Calculated properties

PBE+U gives lithium lanthanum manganese oxide (LiLaMnO4) (P4/nmm) a total magnetic moment per atom of 0.43 μB per atom.
PBE gives AgCrWS4 (P2/m) a total magnetic moment per atom of 0.21 μB per atom.
PBEsol predicts that MnFe2 (Cmme) (+2.4% biaxial strain in the (100) plane) has a total magnetic moment per atom of 1.73 μB per atom.
PBEsol gives Ni4SiV3 (Pm) a total magnetic moment per atom of 0.17 μB per atom.